## solution-phase reaction SnF₃(OSi(OH)₃) + H₃PO₄ = SnF₃(OP(O)(OH)₂) + Si(OH)₄ (as written, in water), undissociated molecules at 1 mol/L in pure water, no explicit solvent
DLPNO-CCSD(T)/CBS//B3LYP-D4 plus ωB97M-V/SMD solvation results
remark: checked against only a few measurements
free energy of reaction ΔGr (T = 25 °C): 5.9 kJ/mol

## aqueous reaction H2F2O2Si2 (SMILES F[Si]1(F)O[SiH2]O1) + H3PO4 → SiF2(OSiH2OH)(OP(O)(OH)2), undissociated molecules at 1 mol/L in pure water, no explicit solvent
ωB97M-V/C-PCM//B3LYP-D4 results
remark: checked against only a few measurements
free energy of reaction ΔGr (T = 25 °C): -93.4 kJ/mol

## aqueous reaction H3PO4 + Sc(OH)2(NHScCl2(H2O))(H2O) → ScCl2(OP(O)(OH)2)(H2O) + Sc(OH)2(NH2)(H2O), undissociated molecules at 1 mol/L in pure water, no explicit solvent
PBE0-D3(BJ)/SMD//B3LYP-D4 results
remark: checked against only a few measurements
free energy of reaction ΔGr (T = 25 °C): -72.2 kJ/mol

## the aqueous reaction Si(NH2)3(NHSi(OH)3) + H3PO4 → Si(NH2)4 + Si(OH)3(OP(O)(OH)2), undissociated molecules at 1 mol/L in pure water, no explicit solvent
ωB97M-V/C-PCM//B3LYP-D4 results
remark: checked against only a few measurements
free energy of reaction ΔGr (T = 25 °C): -33.3 kJ/mol